First-principles data

At the HSE06 on r2SCAN geometries level, Na interstitial at the C-core 30° basal Shockley partial dislocation in silicon carbide in P6₃mc (4H polytype, Burgers vector 1/3⟨1-100⟩, line along ⟨11-20⟩, glide plane (0001), core structure: glide set, with its core atoms paired along the line, one defect per 12.3 Å of line) (remark: the same calculation in r2SCAN missed its lab check in Si) shows a defect–dislocation interaction energy, attraction counted as positive, Fermi energy 0.46 eV above the valence band edge of 3.17 eV and a defect–dislocation interaction energy, attraction counted as positive, Fermi energy 2.39 eV above the valence band edge of 3.39 eV.
At the RPBE on PBEsol geometries level, Bi_W at the 1/2⟨111⟩ edge dislocation in tungsten in Im-3m (1/2⟨111⟩(110) slip system, dislocation line along ⟨112⟩, one defect every 7.7 Å along the dislocation) (remark: the same calculation in r2SCAN missed its lab check) shows a dislocation binding energy Eb (Eb > 0 means attraction) of 2.53 eV.
According to HSE06 on r2SCAN geometries, N dopant at an Si lattice site, 1/2⟨110⟩{001} Lomer edge dislocation, in silicon in Fd-3m (Burgers vector 1/2⟨110⟩, line along ⟨110⟩, glide plane (001), core structure: 5/7 ring, one defect per 15.4 Å of line) (remark: the same calculation in r2SCAN missed its lab check; the crystal between the cell's cores is strongly sheared) has a defect–dislocation binding energy at midgap EF, q = +1 at the core and q = 0 in the bulk, positive for attraction of 2.44 eV and a defect–dislocation binding energy for q = +1, positive for attraction of 2.57 eV.
According to r2SCAN on PBEsol geometries, interstitial Mo at the 1/2⟨111⟩ screw dislocation in Mo in Im-3m (Burgers vector 1/2⟨111⟩, line along ⟨111⟩, one defect per 8.1 Å of line) (remark: this method missed its lab check in other metals; may not be converged with the cell's size) has a dislocation binding energy Eb (Eb > 0 means attraction) of 2.82 eV.